{"compound": "Al(C₂H₅)₃I* + ScI₂* → Al(C₂H₅)₂I* + Sc(C₂H₅)I₂* step on the (111) surface of Al₃Sc with mixed Al/Sc termination", "method": "optB88-vdW//rev-vdW-DF2", "remark": "this method puts whole depositions too far uphill; an adsorbate has partly split", "ΔE_rxn (species adsorbed separately) [eV]": -0.81}
{"compound": "SiOCH, modeled as methylated amorphous SiO₂ with 2.8 Si-CH₃ and 1.4 OH per nm²", "system": "reaction O-H* + BuCCH → O-(BuCCH·H)* (BuCCH = 1-hexyne), cell footprint 1.45 nm²", "method": "optB88-vdW//r2SCAN+rVV10", "remark": "not checked against measurements; one patch of a glass that a learned potential made; the slab may have a lower form", "reaction energy to the adsorbed products, relative to the separated reactants [eV]": -1.94}
{"compound": "reaction Ru(Cp)* + O* → Ru* + cyclo[CH(O)CHCHCHCH]* on Ru(0001)", "method": "r2SCAN+rVV10//rev-vdW-DF2", "remark": "this method puts whole depositions too far uphill", "ΔE_rxn (species adsorbed separately) [eV]": 1.56}
{"compound": "transfer of CH₃ from adsorbed Si(CH₃)₂(OC(CH₃)(CHC(CH₃)(O))) to the Mo(110) surface to leave adsorbed Si(CH₃)(OC(CH₃)(CHC(CH₃)(O)))", "method": "optB88-vdW//rev-vdW-DF2", "remark": "not checked against measurements", "ΔE_rxn (species adsorbed separately) [eV]": -0.31}
{"compound": "dissociation of adsorbed (CH₃)₃CNH into (CH₃)₃CN* and H* on Si-terminated TaSi₂(101̄2)", "method": "RPBE//rev-vdW-DF2", "remark": "not checked against measurements", "ΔE_rxn (species adsorbed separately) [eV]": 0.42}
{"compound": "cyclo[C(CCHO)CCHCHCH]* → cyclo[C(CCO)CCHCHCH]* + H* on Rh(211)", "method": "optB88-vdW//rev-vdW-DF2", "remark": "not checked against measurements", "ΔE_rxn (species adsorbed separately) [eV]": -0.02}
{"compound": "reaction Ti(CH3CH(CH3)O)3* → Ti(CH3CH(CH3)O)2* + CH3CH(CH3)O* on Si-terminated C54-TiSi2(111)", "method": "r2SCAN+rVV10//rev-vdW-DF2", "remark": "this method puts whole depositions too far uphill", "ΔE_rxn (species adsorbed separately) [eV]": 0.43}
{"compound": "reaction Ir(cod)* + O* → Ir* + cyclo[CH(O)CH2CH2CHCHCH2CH2CH]* on Ir(111)", "system": "cod: 1,5-cyclooctadiene", "method": "rev-vdW-DF2", "remark": "this method puts whole depositions too far uphill", "ΔE_rxn (species adsorbed separately) [eV]": 1.62}